Relaxed structures from a DFT study of Be on Si's site at the Si core of the basal 90° Shockley partial in SiC (P63mc)

They can include metastable forms and reference structures, such as a clean host or a free molecule. Learned potentials proposed many of the starting structures, and made any amorphous part.

The defect in the dipole's cell (BeC448Si447, charge -1, net moment 1 μB), relaxed in r2SCAN:
896
Lattice="19.5527 -20.1928 -1.5565 17.7566 20.1928 1.5522 0 0 12.3107" pbc="T T T"
Si 8.975 -2.386 -0.186
C 8.89 -5.503 -0.064
C 17.576 -17.966 -0.01
Si 19.365 -17.343 -0.006
C 19.452 -15.449 -0.009
Si 15.934 -14.797 -0.008
Si 21.24 -14.824 -0.01
C 15.969 -12.906 -0.01
C 21.282 -12.921 -0.013
Si 14.203 -12.277 -0.011
Si 19.51 -12.288 -0.011
Si 24.852 -12.308 -0.02
C 14.204 -10.402 -0.012
C 19.52 -10.396 -0.012
C 24.865 -10.398 -0.015
Si 12.428 -9.792 -0.014
Si 17.741 -9.766 -0.011
Si 23.084 -9.753 -0.013
Si 28.433 -9.758 -0.016
C 12.412 -7.916 -0.02
C 17.721 -7.873 -0.011
C 23.077 -7.843 -0.011
C 28.442 -7.832 -0.01
Si 8.884 -7.354 -0.036
Si 14.172 -7.283 -0.013
Si 19.491 -7.24 -0.011
Si 24.86 -7.192 -0.011
Si 30.235 -7.204 -0.015
C 14.131 -5.406 -0.01
C 19.438 -5.35 -0.01
C 24.833 -5.283 -0.007
C 30.263 -5.292 -0.017
Si 10.646 -4.888 -0.02
Si 5.409 -4.812 -0.021
Si 15.876 -4.748 -0.008
Si 21.205 -4.704 -0.012
Si 32.082 -4.691 -0.008
Si 26.625 -4.605 0.025
C 10.654 -3.056 -0.01
C 5.491 -2.925 -0.019
C 15.776 -2.857 -0.002
C 21.089 -2.81 -0.016
C 32.17 -2.79 -0.009
Si 13.991 -2.254 0.001
Si 3.789 -2.238 0.012
Si 19.272 -2.197 -0.01
Si 24.663 -2.106 0
Si 30.38 -2.117 -0.018
C 13.787 -0.366 0.025
C 19.061 -0.312 -0.008
C 36.007 -0.304 -0.002
C 26.579 -2.676 0.077
C 4.054 -0.345 0.073
Si 5.931 0.244 0.123
Si 11.993 0.229 0.07
Si 27.201 0.541 0.335
Si 9.407 0.204 1.201
C 8.072 -3.027 1.362
Si 25.104 0.534 1.393
C 8.968 2.096 1.412
C 20.229 -17.98 1.536
Si 22.036 -17.362 1.538
C 22.118 -15.466 1.53
C 16.804 -15.433 1.53
Si 23.917 -14.85 1.522
Si 18.581 -14.809 1.529
C 13.325 -12.882 1.529
C 18.622 -12.912 1.528
C 23.952 -12.939 1.521
Si 16.854 -12.282 1.528
Si 22.177 -12.294 1.525
C 11.549 -10.41 1.526
C 16.859 -10.398 1.527
C 22.19 -10.394 1.526
C 27.539 -10.408 1.522
Si 9.773 -9.808 1.522
Si 15.083 -9.777 1.527
Si 20.408 -9.761 1.527
Si 25.76 -9.751 1.524
C 9.765 -7.942 1.51
C 15.064 -7.893 1.525
C 20.392 -7.861 1.528
C 25.762 -7.831 1.528
Si 11.53 -7.326 1.525
Si 16.825 -7.257 1.528
Si 22.169 -7.222 1.528
Si 27.549 -7.183 1.533
C 6.257 -5.455 1.516
C 11.51 -5.464 1.528
C 16.774 -5.371 1.53
C 22.121 -5.329 1.528
C 27.558 -5.267 1.544
Si 8.03 -4.877 1.457
Si 13.243 -4.787 1.528
Si 18.529 -4.725 1.529
Si 23.897 -4.669 1.528
Si 29.385 -4.655 1.536
C 2.889 -2.87 1.543
C 13.169 -2.896 1.54
C 18.415 -2.832 1.53
C 23.783 -2.777 1.525
C 29.458 -2.761 1.541
Si 6.373 -2.358 1.526
Si 11.398 -2.311 1.525
Si 16.614 -2.216 1.538
Si 21.948 -2.172 1.525
Si 33.118 -2.175 1.535
C 21.705 -0.291 1.517
C 33.368 -0.283 1.516
Si 19.905 0.328 1.532
Si 35.161 0.335 1.533
Si 29.931 0.391 1.545
C 14.384 2.178 1.548
C 19.729 2.221 1.537
C 24.912 2.387 1.546
Si 5.179 2.797 1.545
Si 10.753 2.758 1.514
Si 16.157 2.821 1.543
Si 21.476 2.863 1.533
Si 31.852 2.891 1.549
C 5.247 4.698 1.536
C 10.688 4.66 1.53
C 16.069 4.712 1.54
C 21.397 4.75 1.541
C 31.919 4.779 1.546
Si 7.055 5.309 1.508
Si 12.47 5.316 1.538
Si 17.841 5.354 1.539
Si 23.15 5.402 1.545
Si 28.423 5.456 1.548
C 7.077 7.23 1.526
C 12.444 7.226 1.54
C 17.799 7.251 1.541
C 23.118 7.284 1.544
C 28.425 7.323 1.543
Si 10.655 7.855 1.537
Si 16.014 7.87 1.542
Si 21.343 7.886 1.542
Si 26.65 7.914 1.546
C 10.658 9.772 1.542
C 16.007 9.765 1.543
C 21.329 9.766 1.541
C 26.644 9.778 1.537
Si 14.23 10.403 1.544
Si 19.559 10.396 1.543
Si 24.868 10.383 1.539
C 14.252 12.308 1.547
C 19.572 12.287 1.545
C 24.866 12.252 1.534
Si 16.04 12.93 1.547
Si 21.348 12.899 1.542
C 21.39 14.781 1.543
Si 27.662 -2.085 1.599
C 11.157 -0.421 1.591
C 1.343 -0.317 1.554
C 16.395 -0.331 1.555
Si 3.149 0.303 1.569
Si 14.575 0.285 1.58
C 3.351 2.194 1.552
C 30.082 2.287 1.563
Si 26.662 2.992 1.595
C 26.662 4.851 1.572
C 16.096 14.824 1.551
Si 17.891 15.45 1.551
C 18.004 17.346 1.557
Si 16.254 17.994 1.556
C 28.164 -0.235 1.733
C 6.745 -0.522 1.759
C 8.278 -0.526 2.471
Si 8.809 -2.357 2.905
Si 8.883 -7.341 3.045
C 8.879 -5.479 3.019
Si 10.619 -4.832 3.049
Si 24.686 -2.114 3.037
C 24.409 -0.234 2.991
C 30.822 -0.25 3.035
Si 22.563 0.36 3.04
Si 7.941 2.72 2.972
C 7.953 4.642 3.026
C 17.572 -17.965 3.071
Si 19.361 -17.342 3.073
C 19.45 -15.448 3.069
Si 15.945 -14.784 3.069
Si 21.238 -14.822 3.067
C 15.976 -12.898 3.068
C 21.281 -12.92 3.065
Si 14.206 -12.279 3.069
Si 19.509 -12.288 3.067
Si 24.854 -12.31 3.058
C 14.206 -10.404 3.067
C 19.519 -10.396 3.067
C 24.866 -10.399 3.063
Si 12.431 -9.796 3.064
Si 17.741 -9.767 3.067
Si 23.084 -9.754 3.065
Si 28.432 -9.758 3.064
C 12.419 -7.926 3.059
C 17.72 -7.874 3.067
C 23.077 -7.844 3.066
C 28.442 -7.83 3.073
Si 14.174 -7.284 3.062
Si 19.49 -7.24 3.067
Si 24.86 -7.195 3.066
Si 30.234 -7.204 3.077
C 14.134 -5.406 3.063
C 19.436 -5.351 3.068
C 24.833 -5.288 3.066
C 30.263 -5.29 3.088
Si 5.409 -4.818 3.065
Si 15.876 -4.746 3.069
Si 21.203 -4.705 3.066
Si 32.087 -4.696 3.078
Si 26.624 -4.615 3.072
C 5.496 -2.939 3.073
C 10.576 -2.936 3.055
C 15.773 -2.853 3.075
C 21.084 -2.814 3.064
C 32.184 -2.803 3.085
C 26.573 -2.686 3.072
Si 3.784 -2.248 3.082
Si 13.983 -2.248 3.083
Si 19.269 -2.198 3.069
Si 30.411 -2.11 3.08
C 13.702 -0.366 3.138
C 3.971 -0.349 3.112
C 19.052 -0.314 3.066
C 36.003 -0.302 3.083
Si 5.764 0.241 3.147
Si 0.501 0.321 3.098
Si 17.253 0.311 3.081
Si 32.562 0.359 3.065
C 6.067 2.132 3.068
C 11.663 2.12 3.085
C 17.073 2.204 3.078
C 22.355 2.247 3.076
C 32.709 2.254 3.082
C 27.524 2.38 3.143
Si 13.456 2.782 3.088
Si 18.83 2.842 3.074
Si 24.074 2.928 3.094
Si 34.48 2.869 3.081
Si 29.273 2.997 3.096
C 13.378 4.681 3.079
C 18.742 4.73 3.077
C 24.029 4.803 3.096
C 29.298 4.852 3.084
Si 9.759 5.28 3.064
Si 15.159 5.335 3.08
Si 20.503 5.373 3.078
Si 25.782 5.446 3.103
Si 31.066 5.434 3.084
C 9.758 7.208 3.074
C 15.123 7.239 3.081
C 20.463 7.263 3.08
C 25.768 7.315 3.089
Si 7.977 7.865 3.069
Si 13.334 7.861 3.081
Si 18.685 7.878 3.08
Si 23.994 7.903 3.083
Si 29.308 7.917 3.082
C 13.332 9.767 3.083
C 18.672 9.765 3.081
C 23.983 9.772 3.078
Si 11.553 10.42 3.082
Si 16.899 10.399 3.082
Si 22.212 10.39 3.08
C 11.569 12.342 3.087
C 16.919 12.297 3.085
C 22.217 12.272 3.08
Si 18.7 12.918 3.085
Si 23.991 12.868 3.073
Si 13.366 12.951 3.086
C 13.413 14.849 3.089
C 18.754 14.808 3.088
Si 20.539 15.428 3.085
Si 15.222 15.467 3.09
C 15.331 17.364 3.094
Si 18.91 17.979 3.097
Si 11.823 0.22 3.186
Si 27.872 0.566 3.436
Si 8.34 0.214 4.293
C 8.058 -3.006 4.495
Si 29.964 0.539 4.491
C 8.796 2.082 4.502
C 20.226 -17.979 4.611
Si 22.032 -17.359 4.613
C 22.116 -15.464 4.605
C 16.801 -15.435 4.609
Si 18.579 -14.811 4.609
Si 23.916 -14.849 4.597
C 13.322 -12.89 4.607
C 18.621 -12.914 4.607
C 23.952 -12.938 4.597
Si 16.854 -12.283 4.608
Si 22.176 -12.294 4.603
C 11.549 -10.411 4.603
C 16.859 -10.398 4.607
C 22.19 -10.394 4.604
C 27.538 -10.409 4.599
Si 9.773 -9.81 4.598
Si 15.083 -9.776 4.605
Si 20.408 -9.76 4.605
Si 25.76 -9.751 4.602
C 9.766 -7.944 4.583
C 15.063 -7.891 4.604
C 20.393 -7.86 4.606
C 25.761 -7.829 4.606
Si 11.529 -7.324 4.589
Si 16.825 -7.256 4.606
Si 22.171 -7.22 4.605
Si 27.544 -7.174 4.612
C 6.258 -5.462 4.597
C 11.508 -5.458 4.581
C 16.773 -5.371 4.607
C 22.126 -5.324 4.605
C 27.534 -5.243 4.624
Si 8.021 -4.868 4.556
Si 13.25 -4.798 4.602
Si 18.529 -4.725 4.607
Si 23.906 -4.665 4.603
Si 29.337 -4.599 4.613
C 2.891 -2.865 4.623
C 13.183 -2.918 4.611
C 18.415 -2.832 4.609
C 23.81 -2.765 4.592
C 29.336 -2.629 4.612
Si 11.417 -2.364 4.625
Si 6.377 -2.299 4.609
Si 16.616 -2.217 4.614
Si 21.955 -2.17 4.598
Si 33.125 -2.173 4.617
C 1.357 -0.317 4.647
C 16.41 -0.331 4.621
C 21.695 -0.291 4.573
C 33.361 -0.282 4.62
Si 14.6 0.287 4.638
Si 19.899 0.328 4.597
Si 35.154 0.337 4.625
Si 25.12 0.388 4.591
C 3.365 2.189 4.637
C 14.4 2.18 4.621
C 19.721 2.22 4.612
C 24.955 2.287 4.625
C 30.139 2.392 4.624
Si 10.684 2.685 4.598
Si 5.199 2.783 4.629
Si 16.165 2.824 4.618
Si 21.466 2.864 4.612
Si 31.886 2.934 4.623
C 10.655 4.62 4.609
C 5.254 4.688 4.616
C 16.074 4.714 4.617
C 21.393 4.752 4.617
C 26.659 4.838 4.644
C 31.939 4.809 4.621
Si 7.062 5.295 4.588
Si 12.453 5.296 4.615
Si 17.843 5.356 4.617
Si 23.142 5.416 4.623
Si 28.423 5.446 4.632
C 7.079 7.222 4.604
C 12.436 7.216 4.617
C 17.8 7.251 4.619
C 23.114 7.292 4.621
C 28.424 7.317 4.623
Si 10.652 7.856 4.614
Si 16.015 7.87 4.619
Si 21.34 7.89 4.62
Si 26.65 7.914 4.625
C 10.657 9.773 4.619
C 16.008 9.765 4.621
C 21.327 9.768 4.619
C 26.644 9.777 4.615
Si 14.23 10.405 4.621
Si 19.558 10.396 4.621
Si 24.869 10.384 4.616
C 14.252 12.311 4.625
C 19.571 12.287 4.623
C 24.867 12.256 4.611
Si 16.04 12.931 4.625
Si 21.347 12.898 4.62
C 16.096 14.824 4.628
C 21.389 14.78 4.622
Si 17.891 15.451 4.628
C 18.005 17.349 4.635
Si 16.252 17.995 4.635
Si 27.373 -2.056 4.672
C 6.594 -0.402 4.689
Si 3.176 0.298 4.67
Si 26.668 2.974 4.672
C 11.027 -0.534 4.835
C 26.884 -0.228 4.779
C 9.484 -0.554 5.512
Si 8.975 -2.386 5.97
C 17.57 -17.966 6.148
C 19.45 -15.45 6.147
Si 15.931 -14.799 6.147
Si 21.239 -14.824 6.146
C 15.968 -12.907 6.145
C 21.281 -12.921 6.143
Si 14.202 -12.279 6.146
Si 19.509 -12.289 6.145
Si 24.852 -12.308 6.135
C 14.204 -10.403 6.143
C 19.52 -10.396 6.144
C 24.865 -10.398 6.141
Si 12.428 -9.792 6.141
Si 17.741 -9.766 6.145
Si 23.083 -9.754 6.143
Si 28.432 -9.758 6.139
C 12.412 -7.917 6.136
C 17.721 -7.873 6.144
C 23.076 -7.845 6.144
C 28.442 -7.831 6.146
Si 8.884 -7.354 6.12
Si 14.172 -7.284 6.143
Si 19.491 -7.24 6.145
Si 24.858 -7.194 6.146
Si 30.233 -7.202 6.14
C 8.89 -5.504 6.092
C 14.131 -5.406 6.145
C 19.438 -5.35 6.145
C 24.829 -5.286 6.149
C 30.26 -5.289 6.137
Si 10.646 -4.888 6.135
Si 5.409 -4.812 6.134
Si 15.876 -4.748 6.147
Si 21.205 -4.704 6.144
Si 32.078 -4.687 6.147
C 10.654 -3.056 6.145
C 5.491 -2.925 6.137
C 21.089 -2.809 6.141
C 32.161 -2.784 6.144
Si 19.272 -2.196 6.147
Si 30.368 -2.099 6.139
C 19.061 -0.312 6.15
C 24.233 -0.262 6.096
C 30.644 -0.212 6.099
Si 22.496 0.351 6.125
Si 32.48 0.37 6.135
C 11.69 2.121 6.141
C 22.345 2.247 6.146
Si 7.952 2.723 6.09
C 7.957 4.645 6.125
Si 9.759 5.284 6.144
Si 7.977 7.865 6.146
Si 19.361 -17.344 6.151
Si 26.619 -4.61 6.185
C 15.776 -2.857 6.154
C 26.559 -2.685 6.24
Si 13.992 -2.254 6.157
Si 3.789 -2.238 6.167
Si 24.647 -2.113 6.162
C 13.787 -0.366 6.181
C 4.054 -0.345 6.229
C 36.002 -0.303 6.161
Si 11.993 0.229 6.225
Si 0.492 0.322 6.174
Si 17.248 0.311 6.163
C 6.098 2.141 6.184
C 17.071 2.204 6.16
C 32.694 2.256 6.161
C 27.509 2.362 6.214
Si 13.468 2.794 6.151
Si 18.83 2.84 6.156
Si 24.068 2.935 6.15
Si 29.26 2.945 6.178
Si 34.472 2.866 6.163
C 13.383 4.688 6.154
C 18.742 4.729 6.157
C 24.026 4.806 6.153
C 29.291 4.822 6.168
Si 15.162 5.338 6.155
Si 20.504 5.371 6.158
Si 25.782 5.444 6.178
Si 31.058 5.422 6.162
C 9.758 7.211 6.152
C 15.124 7.24 6.157
C 20.464 7.262 6.159
C 25.768 7.314 6.163
Si 13.335 7.86 6.155
Si 18.685 7.877 6.159
Si 23.994 7.903 6.16
Si 29.308 7.916 6.161
C 13.334 9.765 6.158
C 18.672 9.765 6.159
C 23.983 9.772 6.156
Si 11.555 10.416 6.159
Si 16.899 10.399 6.16
Si 22.212 10.39 6.158
C 11.575 12.331 6.164
C 16.919 12.298 6.163
C 22.217 12.271 6.158
Si 13.368 12.949 6.166
Si 18.7 12.919 6.162
Si 23.992 12.865 6.152
C 13.418 14.847 6.171
C 18.754 14.809 6.166
Si 20.539 15.43 6.164
Si 15.223 15.467 6.169
C 15.335 17.364 6.173
Si 18.911 17.98 6.178
Si 5.931 0.244 6.279
Si 27.179 0.539 6.515
Si 9.407 0.204 7.356
C 8.072 -3.027 7.517
Si 25.092 0.543 7.546
Si 8.03 -4.877 7.612
C 8.968 2.096 7.568
C 20.227 -17.981 7.691
Si 22.035 -17.363 7.693
C 22.117 -15.466 7.686
C 16.799 -15.436 7.685
Si 23.917 -14.85 7.677
Si 18.577 -14.811 7.685
C 13.324 -12.888 7.684
C 18.62 -12.914 7.683
C 23.952 -12.939 7.677
Si 16.852 -12.285 7.683
Si 22.176 -12.295 7.681
C 11.549 -10.411 7.681
C 16.859 -10.4 7.682
C 22.19 -10.394 7.682
C 27.539 -10.408 7.677
Si 9.773 -9.81 7.678
Si 15.083 -9.778 7.682
Si 20.408 -9.761 7.683
Si 25.76 -9.751 7.68
C 9.765 -7.943 7.666
C 15.063 -7.894 7.68
C 20.392 -7.862 7.684
C 25.762 -7.831 7.683
Si 11.53 -7.326 7.68
Si 16.825 -7.257 7.683
Si 22.169 -7.223 7.683
Si 27.548 -7.182 7.689
C 6.257 -5.455 7.671
C 11.51 -5.464 7.684
C 16.774 -5.371 7.685
C 22.12 -5.33 7.684
C 27.556 -5.267 7.701
Si 13.243 -4.787 7.683
Si 18.529 -4.725 7.685
Si 23.896 -4.671 7.687
Si 29.381 -4.651 7.692
C 2.888 -2.87 7.698
C 13.169 -2.896 7.695
C 18.415 -2.832 7.687
C 23.78 -2.779 7.688
C 29.453 -2.762 7.696
Si 6.373 -2.358 7.682
Si 11.398 -2.311 7.68
Si 16.614 -2.216 7.694
Si 21.947 -2.172 7.685
Si 33.107 -2.173 7.69
C 11.157 -0.421 7.746
C 1.343 -0.317 7.71
C 16.395 -0.331 7.711
C 21.702 -0.29 7.685
C 33.335 -0.28 7.676
Si 3.149 0.303 7.725
Si 14.575 0.285 7.736
Si 19.904 0.328 7.694
Si 35.143 0.336 7.691
Si 29.857 0.392 7.693
C 3.351 2.194 7.708
C 14.384 2.178 7.703
C 19.728 2.221 7.694
C 30.074 2.284 7.711
C 24.909 2.393 7.696
Si 5.179 2.797 7.7
Si 10.754 2.758 7.669
Si 16.158 2.821 7.699
Si 21.476 2.863 7.692
Si 31.838 2.888 7.702
C 5.247 4.698 7.691
C 10.688 4.66 7.685
C 16.069 4.712 7.696
C 21.398 4.75 7.697
C 31.916 4.777 7.7
C 26.659 4.855 7.718
Si 7.055 5.309 7.664
Si 12.47 5.316 7.693
Si 17.841 5.354 7.695
Si 23.151 5.402 7.704
Si 28.422 5.45 7.708
C 7.077 7.23 7.682
C 12.444 7.227 7.695
C 17.799 7.251 7.697
C 23.119 7.284 7.7
C 28.426 7.32 7.699
Si 10.654 7.855 7.692
Si 16.014 7.87 7.697
Si 21.344 7.886 7.698
Si 26.651 7.912 7.702
C 10.658 9.772 7.697
C 16.007 9.765 7.699
C 21.329 9.766 7.697
C 26.644 9.776 7.692
Si 14.229 10.403 7.699
Si 19.559 10.396 7.698
Si 24.868 10.382 7.694
C 14.252 12.309 7.704
C 19.572 12.287 7.7
C 24.867 12.251 7.69
Si 16.04 12.93 7.703
Si 21.348 12.899 7.697
C 16.095 14.824 7.707
C 21.39 14.781 7.699
Si 17.89 15.45 7.707
C 18.003 17.347 7.714
Si 16.252 17.995 7.713
Si 27.663 -2.053 7.758
C 28.138 -0.246 7.845
Si 26.672 2.989 7.763
C 6.745 -0.522 7.914
C 8.278 -0.526 8.627
Si 8.809 -2.357 9.06
Si 7.941 2.72 9.127
C 17.567 -17.966 9.225
Si 19.359 -17.343 9.227
C 19.448 -15.449 9.224
Si 15.939 -14.789 9.225
Si 21.237 -14.823 9.222
C 15.973 -12.902 9.223
C 21.28 -12.921 9.22
Si 14.204 -12.282 9.223
Si 19.508 -12.289 9.222
Si 24.854 -12.31 9.213
C 14.206 -10.406 9.222
C 19.519 -10.396 9.222
C 24.867 -10.399 9.218
Si 12.431 -9.797 9.219
Si 17.74 -9.768 9.222
Si 23.084 -9.754 9.22
Si 28.432 -9.757 9.219
C 12.419 -7.927 9.214
C 17.72 -7.875 9.222
C 23.077 -7.844 9.222
C 28.442 -7.831 9.228
Si 8.884 -7.341 9.2
Si 14.174 -7.285 9.218
Si 19.49 -7.241 9.223
Si 24.861 -7.194 9.222
Si 30.234 -7.203 9.232
C 8.879 -5.479 9.175
C 14.134 -5.407 9.218
C 19.436 -5.352 9.224
C 24.835 -5.287 9.222
C 30.262 -5.292 9.242
Si 5.41 -4.818 9.22
Si 10.619 -4.832 9.204
Si 15.876 -4.746 9.224
Si 21.203 -4.706 9.223
Si 32.082 -4.693 9.232
Si 26.627 -4.605 9.231
C 5.496 -2.94 9.228
C 10.576 -2.936 9.21
C 15.772 -2.853 9.231
C 21.084 -2.815 9.222
C 32.175 -2.797 9.239
C 26.58 -2.681 9.231
Si 3.784 -2.248 9.237
Si 13.982 -2.248 9.239
Si 19.27 -2.198 9.226
Si 24.7 -2.112 9.196
Si 30.391 -2.114 9.237
C 19.052 -0.315 9.225
C 35.996 -0.303 9.236
C 24.436 -0.232 9.151
C 30.746 -0.244 9.206
Si 17.253 0.311 9.239
Si 22.579 0.361 9.203
Si 32.519 0.363 9.227
C 6.067 2.131 9.223
C 11.663 2.12 9.24
C 17.073 2.204 9.235
C 22.36 2.247 9.232
C 32.693 2.253 9.239
Si 13.455 2.782 9.243
Si 18.831 2.842 9.231
Si 34.469 2.867 9.237
Si 29.227 2.956 9.241
C 7.953 4.642 9.181
C 13.378 4.681 9.234
C 18.743 4.73 9.233
C 29.297 4.833 9.24
Si 9.758 5.28 9.219
Si 15.159 5.335 9.236
Si 20.504 5.372 9.235
Si 31.057 5.424 9.238
C 9.758 7.208 9.23
C 15.122 7.239 9.236
C 20.464 7.263 9.236
C 25.769 7.312 9.245
Si 7.977 7.865 9.224
Si 13.334 7.861 9.236
Si 18.685 7.878 9.235
Si 23.996 7.902 9.239
Si 29.309 7.914 9.238
C 13.332 9.767 9.238
C 18.672 9.765 9.237
C 23.984 9.771 9.234
Si 11.553 10.421 9.237
Si 16.899 10.399 9.238
Si 22.212 10.39 9.235
C 11.568 12.343 9.241
C 16.919 12.298 9.241
C 22.217 12.271 9.235
Si 18.7 12.918 9.24
Si 23.991 12.868 9.228
Si 13.365 12.953 9.241
C 18.754 14.808 9.243
C 13.41 14.852 9.244
Si 20.539 15.428 9.241
Si 15.218 15.469 9.245
C 15.324 17.367 9.248
C 13.702 -0.366 9.293
C 3.972 -0.349 9.267
Si 5.765 0.241 9.302
Si 11.823 0.22 9.341
Si 0.498 0.321 9.252
C 27.51 2.364 9.274
Si 24.082 2.927 9.252
C 24.032 4.803 9.252
Si 25.788 5.44 9.26
Si 18.909 17.979 9.253
Be 27.67 0.596 9.419
Si 8.34 0.214 10.448
C 9.766 -7.945 10.739
Si 11.529 -7.324 10.744
C 11.508 -5.458 10.736
Si 8.022 -4.868 10.711
C 8.058 -3.006 10.651
C 23.815 -2.763 10.748
C 21.705 -0.292 10.73
Si 25.209 0.393 10.734
Si 29.957 0.518 10.71
C 8.796 2.082 10.658
Si 7.062 5.295 10.743
C 20.227 -17.979 10.764
Si 22.033 -17.359 10.767
C 22.116 -15.464 10.76
C 16.8 -15.436 10.764
Si 18.578 -14.811 10.764
Si 23.917 -14.849 10.752
C 13.322 -12.891 10.763
C 18.62 -12.914 10.762
C 23.952 -12.938 10.752
Si 16.853 -12.284 10.762
Si 22.176 -12.294 10.758
C 11.55 -10.411 10.758
C 16.859 -10.399 10.761
C 22.19 -10.394 10.759
C 27.539 -10.41 10.754
Si 9.773 -9.81 10.753
Si 15.083 -9.776 10.76
Si 20.409 -9.76 10.76
Si 25.76 -9.751 10.757
C 15.063 -7.891 10.759
C 20.394 -7.86 10.761
C 25.761 -7.829 10.762
Si 16.824 -7.256 10.761
Si 22.172 -7.22 10.761
Si 27.545 -7.173 10.767
C 6.258 -5.462 10.752
C 16.773 -5.371 10.763
C 22.128 -5.324 10.761
C 27.537 -5.244 10.779
Si 13.249 -4.798 10.757
Si 18.528 -4.725 10.763
Si 23.908 -4.662 10.758
Si 29.34 -4.601 10.769
C 2.891 -2.865 10.778
C 13.183 -2.918 10.767
C 18.414 -2.833 10.765
C 29.347 -2.641 10.771
Si 11.417 -2.364 10.78
Si 6.377 -2.299 10.764
Si 16.615 -2.217 10.77
Si 21.961 -2.17 10.754
Si 33.122 -2.176 10.769
Si 27.399 -2.008 10.812
C 6.594 -0.402 10.844
C 1.358 -0.317 10.799
C 16.409 -0.331 10.776
C 33.35 -0.283 10.768
Si 3.177 0.298 10.824
Si 14.599 0.287 10.794
Si 19.905 0.328 10.753
Si 35.149 0.336 10.776
C 3.365 2.189 10.791
C 14.4 2.18 10.777
C 19.725 2.22 10.768
C 24.966 2.288 10.781
C 30.105 2.366 10.783
Si 10.684 2.685 10.753
Si 5.2 2.783 10.784
Si 16.165 2.824 10.774
Si 21.471 2.863 10.768
Si 31.864 2.921 10.777
Si 26.69 2.95 10.794
C 10.655 4.62 10.765
C 5.254 4.688 10.771
C 16.073 4.714 10.773
C 21.395 4.751 10.773
C 26.662 4.831 10.802
C 31.93 4.798 10.778
Si 12.453 5.296 10.77
Si 17.843 5.356 10.773
Si 23.145 5.414 10.778
Si 28.422 5.438 10.782
C 7.079 7.222 10.759
C 12.436 7.216 10.772
C 17.8 7.252 10.774
C 23.115 7.291 10.777
C 28.426 7.313 10.778
Si 10.652 7.856 10.769
Si 16.015 7.87 10.774
Si 21.342 7.889 10.775
Si 26.652 7.91 10.78
C 10.657 9.773 10.774
C 16.007 9.765 10.776
C 21.328 9.768 10.774
C 26.644 9.774 10.77
Si 14.23 10.405 10.776
Si 19.558 10.396 10.776
Si 24.87 10.383 10.771
C 14.251 12.311 10.779
C 19.571 12.287 10.778
C 24.868 12.255 10.767
Si 16.04 12.931 10.779
Si 21.347 12.898 10.775
C 16.095 14.825 10.782
C 21.389 14.779 10.777
Si 17.89 15.452 10.783
C 18.002 17.35 10.79
Si 16.249 17.995 10.789
C 27.009 -0.193 10.924
C 11.026 -0.534 10.99
C 9.484 -0.554 11.667
C 24.269 -0.253 12.236
Si 7.952 2.723 12.246
C 30.671 -0.231 12.275
Si 0.494 0.322 12.325
Si 17.248 0.311 12.318
Si 22.519 0.352 12.272
Si 32.502 0.366 12.297
C 6.098 2.141 12.339
C 11.69 2.121 12.296
C 17.071 2.204 12.315
C 22.353 2.247 12.301
C 32.69 2.253 12.315
Si 13.467 2.794 12.307
Si 18.831 2.84 12.31
Si 24.078 2.93 12.299
Si 29.253 2.946 12.337
Si 34.472 2.865 12.317
C 7.957 4.645 12.281
C 13.383 4.688 12.309
C 18.742 4.729 12.312
C 24.029 4.803 12.31
C 29.292 4.821 12.326
Si 9.759 5.284 12.299
Si 15.162 5.338 12.31
Si 20.504 5.371 12.312
Si 25.786 5.438 12.329
Si 31.057 5.421 12.318
C 9.759 7.211 12.307
C 15.124 7.24 12.312
C 20.464 7.262 12.314
C 25.769 7.31 12.321
Si 7.977 7.865 12.301
Si 13.335 7.86 12.31
Si 18.685 7.877 12.314
Si 23.996 7.901 12.316
Si 29.308 7.916 12.314
C 13.334 9.765 12.313
C 18.672 9.765 12.315
C 23.984 9.771 12.311
Si 11.555 10.415 12.314
Si 16.899 10.399 12.315
Si 22.212 10.389 12.313
C 11.575 12.331 12.319
C 16.919 12.298 12.318
C 22.217 12.27 12.313
Si 13.368 12.949 12.32
Si 18.7 12.919 12.317
Si 23.992 12.865 12.307
C 13.417 14.847 12.324
C 18.753 14.809 12.32
Si 20.539 15.43 12.319
Si 15.223 15.467 12.323
C 15.333 17.364 12.328
Si 18.911 17.98 12.332
C 27.509 2.368 12.384
